Task: estimate the HISS result for neutral Al_Mn in MnAu₂Al [P6₃/mmc] (32-site supercell).
Answer: density of states within about 0.4 eV of the Fermi level 0.183 states/eV per atom, spin polarisation near the Fermi level 10.89 %, net spin moment of the cell 32.52 μB and largest spin moment on one atom 4.647 μB

Task: estimate the r2SCAN result for W₄CoCuAl₁₀ [P4/mmm].
Answer: density of states within about 0.4 eV of the Fermi level 0.242 states/eV per atom, spin polarisation near the Fermi level -45.61 % and largest spin moment on one atom 1.658 μB

Q: What does r2SCAN give for Zr₆BiSb [Pm3̄]?
A: The density of states within about 0.4 eV of the Fermi level is 1.249 states/eV per atom.

Q: What does HSE06 give for Co_Ni in Ti₃NiS₆ [P3̄1c] (substitution level 1/4)?
A: The density of states within about 0.4 eV of the Fermi level is 0.316 states/eV per atom.